Computed values

compound & symmetry & method & net magnetic moment μ [μB per atom] \\
\hline
RbSrPuCl$_{6}$ & P$\bar{3}$1c, no. 163 & r2SCAN+rVV10 & 0.6 \\
CeScS$_{3}$ & Pnma, no. 62 & r²SCAN & 0.0 \\